compound  symmetry  system  functional  result
ReMoB4  #8  -  r2SCAN  volume per atom 9 Å³/atom
MoIr6Rh  P-6m2  -  r2SCAN+SOC  DOS within ~0.4 eV of EF 0.959 states/eV per atom
(100)-oriented LaFeSi2 surface  #63  thickness t = 8.2 Å  HSE06  electron work function 3.5 eV
ZnCdGe2P2As2  #5  -  PET-OMAD-S (machine-learned potential)  compression modulus 68 GPa
InSe3  #1  -  LDA  calculated widest band gap in the vicinity of the Fermi level 0.409 eV; calculated ε(lowest unoccupied) − ε(highest occupied) 0.409 eV
Y2Fe3Al  #166  neutral iron antisite on the aluminum site, cell size N_atoms = 24  PBEsol  DOS within ~0.4 eV of EF 1.006 states/eV per atom; degree of spin polarisation around EF -31.31 %; largest atomic spin magnetic moment 1.766 Bohr magnetons
MgLa2GeO6  R-3  Re substituting for Ge, 1 in 4  HSE06  lattice parameter a 5.548 Å; length of lattice vector c 13.37 Å; average nearest-neighbor distance at the 6-coordinate dopant site 2.000 Å; change in cell volume per atom 1.761 %
WMo2S6  -  ultrathin sheet  HSE03  VBM depth below vacuum 6.2 eV
Ba3Fe2InO9  #164  neutral barium-site vacancy (site 1 of 2), cell size N_atoms = 30  AM05  DOS within ~0.4 eV of EF 0.309 states/eV per atom; degree of spin polarisation around EF -20.81 %; total magnetic moment per cell 14.45 Bohr magnetons; largest atomic spin magnetic moment 2.735 Bohr magnetons
(0001)-oriented Ir3Rh3Pt surface  #148  thickness t = 8.8 Å  r2SCAN+SOC  DOS within ~0.2 eV of EF 1.226 states/eV per atom
(010)-oriented CsKPt2O4 surface  #38  thickness t = 12.7 Å  r2SCAN  average nearest-neighbour interatomic distance 2.173 Å; slab thickness between the outermost nuclei 10.37 Å; shortest nearest-neighbor distance 1.951 Å
TiPd2  I4/mmm  Sn substituting for Ti, 1 in 9  HSE06  DOS within ~0.4 eV of EF 0.446 states/eV per atom
NbPt5Pd2  #139  substitutional molybdenum impurity at the niobium site, 1/5 substitution  PBEsol  DOS within ~0.4 eV of EF 0.945 states/eV per atom
MgSn5  P-62m  neutral Sn-on-Mg antisite, 36-atom cell, Mg-rich  r2SCAN  defect formation energy 0.3 eV
SnGe5Se5Te  #156  neutral tellurium-site vacancy, cell size N_atoms = 48  r2SCAN  calculated widest band gap in the vicinity of the Fermi level 0.282 eV; calculated ε(lowest unoccupied) − ε(highest occupied) 0.282 eV
(100)-oriented CoTi2Si2 surface  #127  thickness t = 5.9 Å  PBEsol  electron work function 4.2 eV